Calculated properties

RPBE on rescaled r²SCAN geometries run on Al (space group Fm-3m), free-standing (111) slab, 1.38 nm thick,, 6 atomic layers, 300 K, current along [1-21] (remark: not checked against measurements) finished: width-normalized ballistic conductance at ΔE_F = -0.2 eV = 23.8 G₀/nm, width-normalized ballistic conductance at ΔE_F = -0.1 eV = 25.0 G₀/nm, width-normalized ballistic conductance at ΔE_F = +0.1 eV = 23.6 G₀/nm, width-normalized ballistic conductance at ΔE_F = +0.2 eV = 22.8 G₀/nm
RPBE on rescaled r²SCAN geometries run on CoSi2 (space group Fm-3m), free-standing (110) slab, 3.01 nm thick,, 16 atomic layers, 300 K, current along [1-10] (remark: not checked against measurements) finished: ballistic conductance per unit width = 27.0 G₀/nm, Sharvin conductance per unit cross section G_Sh/A = 0.688 ×10¹⁵ S/m², specific ballistic conductance (G/A) divided by its bulk value = 0.878, CRTA conductivity divided by the bulk value at identical τ = 0.751
PBEsol on rescaled r²SCAN geometries run on Cu (space group Fm-3m), free-standing (100) slab, 0.72 nm thick,, 4 atomic layers, with 7.8 Cl atoms/nm² adsorbed in an ordered layer on the top face, 300 K, current along [001] (remark: not checked against measurements) finished: ballistic conductance per unit width = 7.00 G₀/nm, Sharvin conductance per unit cross section G_Sh/A = 0.761 ×10¹⁵ S/m², specific ballistic conductance (G/A) divided by its bulk value = 0.681, CRTA conductivity divided by the bulk value at identical τ = 0.459, fraction of the adsorbate-free film's ballistic conductance along the same lattice direction = 0.674
PBEsol on rescaled r²SCAN geometries run on NiSi (space group Pnma), free-standing 0.51 nm thick (100) film, 8 atomic layers, both faces Si-terminated and cut 0.87 Å above the next Ni layer, 300 K, current along [001] (remark: not checked against measurements) finished: width-normalized ballistic conductance at ΔE_F = -0.2 eV = 7.05 G₀/nm, width-normalized ballistic conductance at ΔE_F = -0.1 eV = 6.82 G₀/nm, width-normalized ballistic conductance at ΔE_F = +0.1 eV = 4.11 G₀/nm, width-normalized ballistic conductance at ΔE_F = +0.2 eV = 4.56 G₀/nm
RPBE on rescaled PBEsol geometries run on AlCo (space group Pm-3m), free-standing (110) slab, 0.8 nm thick,, 4 atomic layers, with 8.9 O atoms/nm² adsorbed in an ordered layer on the top face, 300 K, current along [1-10] (remark: not checked against measurements) finished: ballistic conductance per unit width = 3.73 G₀/nm, Sharvin conductance per unit cross section G_Sh/A = 0.356 ×10¹⁵ S/m², specific ballistic conductance (G/A) divided by its bulk value = 0.849, CRTA conductivity divided by the bulk value at identical τ = 0.329, fraction of the adsorbate-free film's ballistic conductance along the same lattice direction = 0.648
RPBE on rescaled r²SCAN geometries run on AlNi (space group Pm-3m), free-standing (110) slab, 3.04 nm thick,, 15 atomic layers, with 8.6 O atoms/nm² adsorbed in an ordered layer on the top face, 300 K, current along [001] (remark: not checked against measurements) finished: width-normalized ballistic conductance at ΔE_F = -0.2 eV = 32.5 G₀/nm, width-normalized ballistic conductance at ΔE_F = -0.1 eV = 32.3 G₀/nm, width-normalized ballistic conductance at ΔE_F = +0.1 eV = 29.8 G₀/nm, width-normalized ballistic conductance at ΔE_F = +0.2 eV = 30.2 G₀/nm
RPBE on rescaled r²SCAN geometries run on Mo (space group Im-3m), free-standing (100) slab, 1.1 nm thick,, 7 atomic layers, with 10.1 Cl atoms/nm² adsorbed in an ordered layer on the top face, 300 K, current along [001] (remark: not checked against measurements; the adsorbed atoms are so close that they probably repel and overlap) finished: ballistic conductance per unit width = 12.5 G₀/nm, Sharvin conductance per unit cross section G_Sh/A = 0.871 ×10¹⁵ S/m², specific ballistic conductance (G/A) divided by its bulk value = 0.699, CRTA conductivity divided by the bulk value at identical τ = 0.394
PBEsol on rescaled r²SCAN geometries run on NTa (space group P-6m2), free-standing (10-10) slab, 0.51 nm thick,, 4 atomic layers, unlike faces with the top one Ta-terminated, 300 K, current along [1-210] (remark: not checked against measurements; a lower magnetic state may have been missed) finished: ballistic conductance per unit width = 5.54 G₀/nm, Sharvin conductance per unit cross section G_Sh/A = 0.848 ×10¹⁵ S/m², specific ballistic conductance (G/A) divided by its bulk value = 18.3, CRTA conductivity divided by the bulk value at identical τ = 19.9